the reaction SiH2* → SiH* + H* on Si-terminated ZrSi2(021) (axes c < a < b) was studied in rev-vdW-DF2 (remark: not checked against measurements), where its reaction energy (each species adsorbed separately) equals -0.47 eV.